formula	theory	effective work function [eV]
TiC on 1.9 nm HfO2 and 0.7 nm SiO2, cap plane with 1 Ti, oxygen plane with 3 N, contact plane with 4 Al	PBEsol interface line-up with HSE06 oxide band edges	4.68
ZrN on 1.8 nm HfO2 and 0.7 nm SiO2, cap plane with 1 Zr, oxygen plane with 3 vacant, contact plane with 4 vacant, second plane with 1 C	PBEsol interface line-up with HSE06 oxide band edges	4.31